An O atom (neighbours In at 2.12 Å (which has 4 O), Ga at 2.12 Å (6 O), In at 2.13 Å (6 O), In at 2.42 Å (6 O); 2.21 Å from the defect) at an O vacancy (charge +2; the missing O was bonded to 3 In and 1 Ga; nearest metals In at 2.1 Å, Ga at 2.3 Å, In at 2.5 Å, In at 3.0 Å and Ga at 3.3 Å) in amorphous form of InGaZnO4 (convolved with a 1 eV broadening function, energies calibrated on the observed peak of ZnO) was studied in LAK with a full core hole on r²SCAN geometries (remark: not checked against measurements; a learned potential made the glass; includes a lasting rearrangement of the glass), where its σ_peak (O K-edge absorption, 1st of 2 peaks) equals 0.97 Mb and its oxygen K-edge photoabsorption cross section at peak 2 of 2 equals 0.46 Mb. Within rev-vdW-DF2//r²SCAN+rVV10, the reaction O-H* + HfCp(NMe2)3 → O-Hf(C5H5)(NMe2)2* + HNMe2 (HfCp(NMe2)3 = (cyclopentadienyl)tris(dimethylamido)hafnium) at a full inhibitor layer of hexanethiol (bound by HexSH + OH* → C6H13S* + H2O; 4.2 per nm²), less one molecule per cell, on amorphous HfO2 with 6.7 OH per nm² (1.19 nm² cell) (remark: not checked against measurements; a surface atom is drawn up, over an unknown barrier; an unconfirmed saddle; one patch of a glass that a learned potential made) is found to have a transition-state energy relative to the separated reactants of 1.08 eV, a transition-state energy relative to the adsorbed state of 1.92 eV and a ΔETS, inhibited minus uninhibited surface, each at its best site of 2.49 eV. Within ωB97M-V/SMD//B3LYP-D4, the second transition state in the aqueous cleavage of the Si-C bond of Si(OH)3-CH2NH2 (a cluster model of a low-k film, as made or after a plasma) by water (3 further explicit waters, in pure water, associative path; at this point: Si-C breaks and H transfer) is found to have a Wiberg bond index of the Si–C bond to the leaving group of 0.19, an IAO charge on the central Si atom of 1.88 e and an intrinsic atomic orbital (IAO) charge of the departing carbon of -0.70 e. Within r²SCAN+rVV10, zinc blende AlN with B on 8.33% of the cation sites (stress-free, one quasi-random Al44B4N48 cell) (remark: not checked against measurements) is found to have a total energy difference with respect to the wurtzite phase of 39.5 meV per formula unit.